First-principles data

H2 adsorbed on Mo(110) precovered with 2.3 C6H6 per nm², 1.75 nm² cell
functional: rev-vdW-DF2
remark: this method missed its lab check on clean surfaces; it may split as it lands; the clean surface's cell may differ in width
adsorption energy relative to that on the clean surface (positive = destabilized): -0.02 eV

RuCl2(CO) adsorbed on Ru(0001) precovered with 9.8 O per nm², 1.02 nm² cell
functional: rev-vdW-DF2
remark: this method missed its lab check on clean surfaces; the layer rearranges into a higher form than its reference, and a lower one may exist; an adsorbed state may be short-lived
adsorption energy relative to that on the clean surface (positive = destabilized): 1.65 eV